Simulation summary

PBE predicts that Rb2Cd8As3P3 [P2/m, No. 10] has an energy relative to the composition-weighted average of RbCd4As3 and RbCd4P3 in their R-3m forms of 3.212 meV atom⁻¹.